Computed values

[r²SCAN] Sn₄Zn₂Ba₃ (C2/m): smallest first-neighbour distance of tin = 2.640 Å, largest Sn–ligand distance in the first coordination shell = 2.920 Å
[r²SCAN] Sn₂TiWSe₈ (C2/m): smallest first-neighbour distance of tin = 2.745 Å, largest Sn–ligand distance in the first coordination shell = 2.749 Å
[r²SCAN] ordered Sn₀.₅Ge₀.₅ (C2/m): smallest first-neighbour distance of tin = 2.653 Å, largest Sn–ligand distance in the first coordination shell = 2.835 Å
[r²SCAN] SnTiZrPb₃O₉ (Cm): smallest first-neighbour distance of tin = 2.009 Å, largest Sn–ligand distance in the first coordination shell = 2.110 Å
[r²SCAN] Ag2PbSnO4 (P-6m2), at 3 GPa (remark: doubtful): smallest first-neighbour distance of tin = 1.941 Å, largest Sn–ligand distance in the first coordination shell = 1.941 Å
[r²SCAN] Hg₃SnCd₂Te₆ (Cm): smallest first-neighbour distance of tin = 3.013 Å, largest Sn–ligand distance in the first coordination shell = 3.126 Å
[r²SCAN] Sn₂Cu₃Pd₄ (C2/m): smallest first-neighbour distance of tin = 2.659 Å, largest Sn–ligand distance in the first coordination shell = 2.944 Å
[PBEsol] Sn₂AgNi (P2₁/m): smallest first-neighbour distance of tin = 2.638 Å, largest Sn–ligand distance in the first coordination shell = 3.412 Å
[r²SCAN] SnCu₄GeTe₆ (Cm): smallest first-neighbour distance of tin = 2.766 Å, largest Sn–ligand distance in the first coordination shell = 2.861 Å
[r2SCAN+D3(BJ)] SnTi₂Hf₂S₁₀ (C2/m): smallest first-neighbour distance of tin = 2.525 Å, largest Sn–ligand distance in the first coordination shell = 2.590 Å
[r2SCAN+rVV10] SnC₂O₄ (C2/c): smallest first-neighbour distance of tin = 2.243 Å, largest Sn–ligand distance in the first coordination shell = 2.384 Å
[r²SCAN] Pd5PtSn8 (P2/m): smallest first-neighbour distance of tin = 2.674 Å, largest Sn–ligand distance in the first coordination shell = 3.067 Å